First-principles data

PBEsol on rescaled r2SCAN geometries gives Br trapped at a vacancy in cubic Al (aluminum) (Fm-3m, #225) (Br next to 12 Al) (remark: not checked against measurements; the small cell strains the interstitial, raising its energy) a vacancy trapping energy of interstitial bromine neglecting zero-point energy (positive when trapping is favorable) of 3.18 eV and an E_b(Br–vacancy) for interstitial Br (positive = bound, incl. r²SCAN ZPE) of 3.20 eV.
hybrid DFT (HSE06) gives the complex formed by the silicon vacancy and hydrogen at an interstitial site in low quartz (silica) (in its lowest form at each charge) (remark: depends on the cell's size; not checked against measurements) an E(0/-) - E_VBM of 3.63 eV, a pressure coefficient of ε(0/-1) − E_V of -237 meV/GPa and a d[E_C − ε(0/-1)]/dP of 342 meV/GPa.
DFT (r2SCAN) gives polar orthorhombic (Pca21) ZrO2 with Lu on 6.25% of the cation sites and compensating vacancies on 1.56% of the O sites ((001) film at -2% biaxial strain, one quasi-random Zr30Lu2O63 cell, uniform polarization reversal through the tetragonal structure) (remark: not checked against measurements) a ferroelectric switching barrier of 31.5 meV per formula unit, a ΔE(reversed − initial), same dopant site occupancy of 10.3 meV per formula unit and a switched charge density along c divided by two (P_s) of 53.4 μC cm⁻².
DFT (r2SCAN) gives a Si dangling bond (backed by three Si, a centre of the Pb family) with Al in place of the Si near the interface of interface model 3 of SiO2 on Si(001) (0.9 Å into the Si from interface 1) (remark: one site in one model; one charge is only metastable; the same calculation in HSE06 missed its lab check) an ε(0/-1) − E_VBM, Si of 1.09 eV.
PBEsol on r2SCAN geometries predicts that niobium hopping between interstitial positions in cubic CoSi2 (cobalt disilicide) (Fm-3m, #225) (remark: not checked against measurements) has a migration energy for three-dimensional diffusion of 2.59 eV and a formation energy of the highest transition state for Nb migration, referenced to bulk Nb of 2.76 eV.
DFT (r2SCAN) predicts that an O atom (bonded to 2 In and 2 Zn at 1.98 to 2.33 Å) in a-InGaZnO (In:Ga:Zn = 1:3:6) (defect-free, quenched sample 5) (remark: such values missed their lab check; a learned potential made the glass) has a NQCC C_Q for ¹⁷O of 3.94 MHz and an EFG asymmetry parameter η of 0.80.
HSE06 ΔSCF on r2SCAN geometries gives an O atom (neighbours Ga at 1.95 Å (which has 4 O), Ga at 1.99 Å (4 O), Zn at 2.11 Å (5 O), In at 2.33 Å (5 O); 1.64 Å from the defect) at an O vacancy (charge +2; the missing O was bonded to 2 In, 1 Ga and 1 Zn; nearest metals Ga at 1.6 Å, Zn at 1.9 Å, In at 2.5 Å, In at 2.7 Å and In at 3.3 Å) in a-InGaZnO (In:Ga:Zn = 2:1:2) (remark: not checked against measurements; a learned potential made the glass; includes a lasting rearrangement of the glass; without the cell's charged background, about 0.2 eV higher per unit of positive charge) an O 1s binding energy relative to the average for oxygen in the defect-free film of 0.82 eV.
DFT-PBEsol gives a 5-atom Sb cluster on bare RuO2(110) (unreacted with the surface) (remark: the same calculation in r2SCAN+rVV10 missed its lab check; the slab's magnetism may be an artefact) a total energy difference, heaped or upright configuration minus flat-lying configuration of 0.77 eV.
DFT (r2SCAN) gives tetragonal CuAl2 (copper dialuminide) (I4/mcm, #140) (C16 structure, in shear on (110) along [1-11], other stresses relaxed) (remark: not checked against measurements) a shear strain (engineering) at peak stress of 18.4 %.
LAK with a full core hole on r2SCAN geometries gives an O atom (neighbours Ga at 1.85 Å (which has 4 O), Ga at 1.97 Å (5 O), In at 2.25 Å (6 O), In at 2.63 Å (6 O)) in a-InGaZnO (In:Ga:Zn = 3:2:1) (defect-free, quenched sample 3, 1 eV broadening, energy scale calibrated to ZnO's measured peak) (remark: such values missed their lab check; a learned potential made the glass) an E_onset (O K-edge, σ = 0.25 Mb) of 532.43 eV, a center of mass of the O K-edge XAS spectrum between 528 and 548 eV of 538.29 eV and an O K-edge XAS peak position (only peak) of 534.4 eV.
PBEsol ΔSCF on r2SCAN+rVV10 geometries gives a Cl atom (bonded to Hf, and to Al of the surface; accepting an H bond from O; one of 2 alike) of intact adsorbed HfCl4 on hydroxyl-covered α-Al2O3(1-102) bearing 4.1 bridging and 4.1 terminal OH per nm² (coverage 0.82 per nm²) (remark: its lab check passed, but had no case like this; a bond of the surface opens) a Cl 2p3/2 core-level binding energy (CLBE, from the surface's pre-adsorption vacuum level, aligned to one measured peak) of 203.65 eV.
HSE06 on r2SCAN geometries predicts that an O atom (bonded to 1 In and 3 Zn; 2.92 Å from the defect) at an O vacancy holding one H (charge +1; as H on metal; the missing O was bonded to 4 Zn; nearest metals Zn at 1.9 Å, Zn at 2.0 Å, Zn at 2.1 Å, Zn at 2.7 Å and Zn at 3.4 Å) in amorphous In-Zn oxide (In:Zn = 1:3) (remark: such values missed their lab check; a learned potential made the glass) has a NQCC C_Q for ¹⁷O of -2.14 MHz.
PBEsol on HSE06 geometries gives a manganese-for-silicon substitution in sinoite (disilicon dinitride oxide) (charge -2, spin 5/2, about C1 symmetry, nucleus: Mn with 1 O at 1.92 Å and 3 N at 1.99 to 2.02 Å, part of the defect and with the most spin) (remark: not checked against measurements) a ⁵⁵Mn quadrupole coupling constant C_Q of -29.1 MHz.
DFT (r2SCAN) predicts that an O atom (bonded to 1 In and 3 Zn; 2.45 Å from the defect) at an O vacancy with one H 3.7 Å away (charge +1; as H on metal; the missing O was bonded to 3 In and 2 Zn; the metals nearest to the vacant site are Zn at 2.2 Å, In at 2.2 Å, In at 2.3 Å, In at 2.5 Å and Zn at 2.5 Å) in amorphous In-Ga-Zn oxide (In:Ga:Zn = 2:1:3) (remark: such values missed their lab check; a learned potential made the glass) has a NQCC C_Q for ¹⁷O of -1.94 MHz and an EFG asymmetry parameter η of 0.63.
PBEsol ΔSCF on r2SCAN+rVV10 geometries gives a surface O atom (bonded to H and Zn, and to Sn of the adsorbate; 0.7 Å above the adsorbate-free surface's top heavy atom) beside the adsorbed product of the step O-Sn(OMe)3* + H2O → O-Sn(OH)(OMe)2* + MeOH (earlier: Sn(OMe)4 monomer binds at O-H and loses OMe as MeOH) on hydroxylated wurtzite ZnO(0001) (5.6 bridging OH/nm²) (coverage 0.92 per nm²) (remark: its lab check passed, but had no case like this; the slab has an unscreened polarization field; the slab's own field lowers the top's lines by roughly 0.2 eV against the substrate's; the product may have lower forms) an O 1s core-level binding energy (CLBE, from the surface's pre-adsorption vacuum level, aligned to one measured peak) of 535.25 eV and a ΔE_B(O 1s) relative to the substrate line of 1.72 eV.
B3LYP-D4/C-PCM gives the first transition state in SiCN etching by aqueous HF with H3O⁺, modeled as Si-N bond breaking in the SiF3-N(CH3)SiH3 cluster (3 further explicit waters, etchant at 1 mol/L, its parts already together, associative path; at this point: Si-F forms and H transfer) an interatomic distance r(Si-N) for the bond to the departing group of 1.685 Å, an imaginary frequency magnitude of 140 cm⁻¹, a d(Si–F) of the forming bond of 2.306 Å and an attack angle relative to the bond to the leaving group of 82 degrees.
HSE06 on r2SCAN geometries gives wurtzite CdSe (P63mc) with Ga on 2.78% of the Cd sites (4.9×10²⁰ cm⁻³) (periodic array of neutral dopants, at the undoped r2SCAN+rVV10 lattice, no spin-orbit coupling) (remark: this method missed its lab check) a m*_opt ∥ c (undoped host, rigid bands, same n) of 0.294 m_e and an in-plane (⊥ c) electron optical mass for the rigid-band host at equal carrier concentration of 0.326 m_e.
DFT-PBEsol predicts that grain-boundary diffusion of B along the (11-23)[1-100] symmetric tilt boundary of hcp Ru (remark: the same calculation in r2SCAN missed its lab check) has a ΔE_seg (reference: most stable solute site in bulk Ru, negative = segregation favored) of -2.26 eV.
HSE06 on r2SCAN geometries predicts that crystalline BAs (F-43m) containing 3.12 Si_B impurities per hundred B sites (1.1×10²¹ cm⁻³) (periodic array of neutral dopants, at the undoped r2SCAN lattice, no spin-orbit coupling) (remark: this method missed its lab check) has a calculated doping-induced band gap change between the host-like band edges of -0.090 eV.
DFT (r2SCAN) predicts that an In atom (with a share of the trapped electrons; neighbours O at 2.17, 2.19, 2.20 and 2.39 Å; nearest metal In at 2.97 Å; 1.95 Å from the defect) at an O vacancy with one H 3.6 Å away (charge -1; as H on metal; the missing O was bonded to 3 In and 1 Zn; the metals nearest to the vacant site are In at 1.7 Å, In at 2.0 Å, In at 2.3 Å, In at 3.5 Å and In at 3.9 Å) in a-InGaZnO (In:Ga:Zn = 10:1:1) (remark: such values missed their lab check, which had only other elements; a learned potential made the glass; it may ionize in a larger cell; metals trap two of the electrons, and in HSE06 such forms are almost never as stable as charge +1) has a ¹¹⁵In quadrupolar coupling constant C_Q of -230 MHz and an EFG asymmetry parameter η of 0.76.
r2SCAN+rVV10 gives the reaction SiH2Cl2(g) → SiH2Cl* + Cl* (dissociative adsorption) at two top atoms that face each other across a trough (bare Si and bare Si) on otherwise H-passivated Si(110) surface (1.25 nm² cell) (remark: this method missed its lab check on barriers; a lower path may exist) an E_a from the adsorbed state of 0.40 eV, an E_TS relative to separated reactants of 0.10 eV, an activation energy for the back reaction of 2.42 eV and an overall kinetic barrier (largest cumulative energy climb between any state and a later one) of 0.40 eV.
DFT-PBEsol gives Co at the coherent Ir(111)/Ru(0001) interface (one solute atom per 0.77 nm², matched at 1:1 surface cells, rotated by 0°, Ru strained by 0.5% and 0.5%) (remark: not checked against measurements; an idealized interface, with no sites tried inside the Ru) a ΔE_seg for the most stable segregation site, bulk Ir substitutional reference (negative = attractive) of 0.01 eV.
transition-state theory on RPBE with PBEsol's prefactor gives an isolated Nb adatom at the A-type step (square microfacet) of Pd(111) (remark: the same calculation in r2SCAN+rVV10 missed its lab check on barriers; the adatom is metastable, as it's lower once it enters or rearranges the surface; the program warned about an electronic state; the slab's magnetism may be an artefact; the prefactor is assumed, and may be tenfold off) a rate constant k(25 °C) per path for terrace hops of 7.7e+10 s⁻¹ and a rate constant k(100 °C) per path for terrace hops of 1.7e+11 s⁻¹.
LAK on r2SCAN geometries gives an O atom (bonded to 2 In and 1 Ga; 3.45 Å from the defect) at interstitial H (charge -1; as a hydroxyl; nearest metals Ga at 2.5 Å, In at 2.7 Å, In at 2.8 Å, In at 3.0 Å and Ga at 3.0 Å) in amorphous In-Ga-Zn oxide (In:Ga:Zn = 2:3:1) (remark: such values missed their lab check; a learned potential made the glass; it may ionize in a larger cell; metals trap two of the electrons, and in HSE06 such forms are almost never as stable as charge +1) a NQCC C_Q for ¹⁷O of 5.05 MHz.
DFT (r2SCAN) predicts that Ga on Hf's site near the interface of amorphous HfO2 on amorphous In3GaZn2O8 (1.4 Å into the amorphous HfO2 from interface 1, at a site bonded to 6 O) (remark: one site in one model; shallow levels aren't counted) has an only stable charge state within the gap of amorphous In3GaZn2O8 of -1 e.
B3LYP-D4/C-PCM gives HF/H3O⁺ cleavage of the Si-O bond in Si(C6H5)(OH)2-OSiH3, a cluster model of a low-k film or silane monolayer, in aqueous solution (3 further explicit waters, etchant at 1 mol/L, its parts already together, associative path) (remark: this method missed its lab check) a G(top) − G(bottom) at 25 °C for the two points that set the ωB97M-V barrier of 63.9 kJ/mol.
optB88-vdW//rev-vdW-DF2 gives Mo(C6H6)2 adsorbed on Si-terminated tetragonal MoSi2(112) precovered with 3.6 N(CH3)2 per nm² (1.65 nm² cell) (remark: the same calculation in rev-vdW-DF2 missed its lab check on clean surfaces) an energy of adsorption (negative = exothermic) of -0.94 eV and a change in E_ads with respect to the pristine surface (positive = less strongly bound) of 0.21 eV.
r2SCAN-D4//ωB97X-D3(BJ) gives the gas-phase ligand-exchange reaction SnCl2 + In(CH3)3 → Sn(CH3)Cl + In(CH3)2Cl (remark: not checked against measurements) an enthalpy change from reactants to products at 298 K of -6.0 kJ/mol.
DFT (r2SCAN) gives a gold-for-gallium substitution in zinc-blende gallium phosphide (F-43m, #216) a closest gold–phosphorus distance, charge state 0 of 2.38 Å, an off-center distance of the Au dopant, charge state 0 of 0.14 Å, a closest gold–phosphorus distance, charge state -1 of 2.38 Å, an off-center distance of the Au dopant, charge state -1 of 0.06 Å, a closest gold–phosphorus distance, charge state -2 of 2.37 Å and an off-center distance of the Au dopant, charge state -2 of 0.05 Å.
binary-encounter-Bethe (BEB) theory on G0W0 levels//ωB97X-D3(BJ) predicts that gaseous NHEt (name: ethylaminyl radical) (remark: not checked against measurements) has a total electron-impact ionization cross section at 12 eV of 0.163 Å², a total electron-impact ionization cross section at 15 eV of 0.846 Å², a total electron-impact ionization cross section at 20 eV of 2.60 Å², a total electron-impact ionization cross section at 30 eV of 5.33 Å², a total electron-impact ionization cross section at 50 eV of 7.66 Å² and a total electron-impact ionization cross section at 70 eV of 8.20 Å².
ωB97M-V//r2SCAN+rVV10 predicts that NH2 on the fluorinated (111) surface of bixbyite Y2O3 carrying 9.3 F atoms per nm² (coverage 0.52 per nm², intact) (remark: not checked against measurements; one of several forms of this termination) has an adsorption energy, defined as E(adsorbate/surface) − E(surface) − E(free adsorbate) of -0.80 eV.
PBEsol ΔSCF on r2SCAN+rVV10 geometries predicts that an N atom (in C4H13N2OSn; bonded to 2 C and Sn, and to Ga of the surface) of the adsorbed product of the step O-Sn(NMe2)3* + H2O → O-Sn(NMe2)2(OH)* + HNMe2 (earlier: Sn(NMe2)4 binds at O-H and loses NMe2 as HNMe2) on amorphous InGaZnO4 surface at a coverage of 6.9 OH per nm² (coverage 0.86 per nm²) (remark: its lab check passed, but had no case like this; one small patch, and a learned potential made the glass; the surface is metastable, as it has a lower form; the product may have lower forms) has a N 1s core-level binding energy (CLBE, from the surface's pre-adsorption vacuum level, aligned to one measured peak) of 403.52 eV.